Calculated properties

With HSE06-D3(BJ)//r²SCAN+rVV10, we obtain for the reaction O-[C3H9Si]* + MoCl5 → O-MoCl4* + [C3H9Si]Cl at a full inhibitor layer of (dimethylamino)trimethylsilane (bound by SiMe3(NMe2) + H* → SiC3H9* + C2H7N; 2.0 per nm²) on β-Si3N4(0001) surface with OH and NH densities of 6.0 and 6.0 nm⁻², respectively (1.50 nm² supercell) (remark: not checked against measurements; the slab has a lower form) a final-state energy with products adsorbed, relative to reactants at infinite separation of -0.23 eV. With r²SCAN+rVV10, we obtain for the reaction [C7H18NSi]* + Hf(NMe2)4 → NMe2* + [C7H18NSi]Hf(NMe2)3* (Hf(NMe2)4 = tetrakis(dimethylamido)hafnium) at a full inhibitor layer of (diethylamino)trimethylsilane (bound by SiMe3(NEt2) → SiC7H18N* + ½ H2; 2.0 per nm²) on bare W(110) slab (1.48 nm² supercell) (remark: not checked against measurements) a final-state energy with products adsorbed, relative to reactants at infinite separation of 0.23 eV. Calculations on the reaction SiH3(nBu) → C4H11Si* + H* (by C-H scission; SiH3(nBu) = butylsilane) on bare Cu(111) slab (0.88 nm² supercell) with optB88-vdW//r²SCAN+rVV10 (remark: not checked against measurements) yield a reaction energy from the separated reactants to the adsorbed products, with the surface annealed of 0.30 eV. With r²SCAN+rVV10//rev-vdW-DF2, we obtain for the reaction COOH* → CO* + OH* on Ru(10-11) (remark: not checked against measurements) a surface reaction energy ΔE, each adsorbate in its own cell of -1.09 eV. Calculations on the reaction [C2H3O2]* + Hf(MeCp)2Me2 → Me* + [C2H3O2]Hf(MeCp)2Me (Hf(MeCp)2Me2 = dimethylbis(methylcyclopentadienyl)hafnium) at a full inhibitor layer of acetic acid (bound by AcOH + OH* → C2H3O2* + H2O; 3.4 per nm²), less one molecule per cell, on a-SiO2 (4.1 OH/nm²) (1.45 nm² supercell) with optB88-vdW//r²SCAN+rVV10 (remark: not checked against measurements; one patch of a glass that a learned potential made; the slab has a lower form) yield a final-state energy with products adsorbed, relative to reactants at infinite separation of -2.04 eV and a ΔE_rxn (separated reactants → separated products) of -0.71 eV. With RPBE//r²SCAN+rVV10, we obtain for the reaction C4H7O* + H2 → butanal + H* at a full inhibitor layer of butanal (bound by butanal → C4H7O* + ½ H2; 5.9 per nm²) on bare Mo(110) slab (1.54 nm² supercell) (remark: r2SCAN+rVV10 missed its lab check on layers' densities and losses; the reference surface relaxed to a lower form) a final-state energy with products adsorbed, relative to reactants at infinite separation of -0.64 eV, a ΔE_rxn (separated reactants → separated products) of -1.29 eV and a gaseous product desorption energy of -0.65 eV. Calculations on the reaction SiCl2N(CH3)2* → N(CH3)2* + SiCl2* on Si/Ti-terminated C54-TiSi2(131) (axes a < b < c) with r²SCAN+rVV10//rev-vdW-DF2 (remark: not checked against measurements) yield a surface reaction energy ΔE, each adsorbate in its own cell of -0.57 eV. Calculations on the dissociation of adsorbed CH3N(CH3)CH2CHN(CH)CH3 into adsorbed CH3N(CH3)CH2CHN(C)CH3 and H on the Al/Co-terminated CoAl(110) surface with r²SCAN+rVV10//rev-vdW-DF2 (remark: not checked against measurements; the slab's lower magnetic state isn't used) yield a surface reaction energy ΔE, each adsorbate in its own cell of -0.53 eV. With RPBE//rev-vdW-DF2, we obtain for the reaction Rh(EtCp)* → Rh* + (EtCp)* on Rh(211) (remark: this method puts whole depositions too far uphill) a surface reaction energy ΔE, each adsorbate in its own cell of 0.12 eV. With HSE06-D3(BJ)//r²SCAN+rVV10, we obtain for the etch step H(g) → H (on the site's own Si), with the surface's Ge-Si (the named bond) parted (the first reaction of H• near the Si-Ge back bond of (*Ge)(*Si)(*SiH)SiH; Ge in place of one of the site's Si neighbours) on silicon (100)-(2×1) with a single hydrogen on each dimer atom (1.18 nm² surface cell) (remark: not checked against measurements) an energy change from the separated reactants to the product of -1.04 eV. Calculations on the Ti(NH3)Br3*-to-Ti(HBr)(NH2)Br2* step over the N/Ti-terminated TiN(100) facet with RPBE//rev-vdW-DF2 (remark: this method puts whole depositions too far uphill) yield a surface reaction energy ΔE, each adsorbate in its own cell of 1.28 eV. With r²SCAN+rVV10//rev-vdW-DF2, we obtain for conversion of the ring species cyclo[CH(O)CHCH2CH2CHCH]* to cyclo[CH(O)CHCH2CHCHCH]* with release of H* onto Ir(211) (remark: not checked against measurements) a surface reaction energy ΔE, each adsorbate in its own cell of -0.89 eV.